DFT results

Q: What does DFT-LDA give for Mg3Zn3GaAl3O12 (Cm) (remark: doubtful: it includes the strain energy of another functional's geometry)?
A: The E_mix (ref. Zn6GaAl3O12 and Mg6GaAl3O12, both Cm) is -4.852 meV atom⁻¹.